DFT results

B1 KF, +2% uniaxial strain along [001] by PBE+D3(BJ) → lowest optical phonon at the zone centre (negative if imaginary) 152.8 cm⁻¹, mean electronic relative permittivity 1.976, long-wavelength refractive index (mean over directions) 1.406, birefringence (extraordinary less ordinary index) -0.004; vs lab value: unstrained KF (Fm-3m): electronic permittivity 1.85 (square of refractive index), refractive index 1.363 (at 589 nm)
Mg3S2Se (space group #156) by MACE-MPA-0+D3(BJ) (machine-learned potential) → lowest optical phonon at the zone centre (negative if imaginary) 51.01 cm⁻¹
PdAuAg2 (space group Pmm2) by EAM (force field) → lowest optical phonon at the zone centre (negative if imaginary) 64.34 cm⁻¹
WMo2 (space group #164), +1.2% biaxial strain in the (0001) plane by PET-OMat-S (machine-learned potential) → lowest optical phonon at the zone centre (negative if imaginary) 167.7 cm⁻¹